DFT results

With r2SCAN+rVV10, we obtain for a neutral Y atom on Ga's site in clean GaN(0001)-2×2 with Ga adatoms (1.05 nm² cell) (remark: includes a rearrangement of the surface; the dopant has lost some of that site's bonds) a Bader charge of the Y atom (in an adatom's place) of 1.28 e.